Calculated properties

At the r2SCAN+D3(BJ) level, triclinic TaVSn₂Se₈ in P1̄ (remark: doubtful: the average over energy may be far from the value at the Fermi level itself, and can even change the other way) shows a density of states within about 0.4 eV of the Fermi level of 0.364 states/eV per atom.
At the PET-OMat-S (machine-learned potential) level, monoclinic SrCaPtCuAl₄ in Pm shows an energy of mixing from Sr2PtCuAl4 and Ca2PtCuAl4 in the Amm2 structure of 6.001 meV/atom.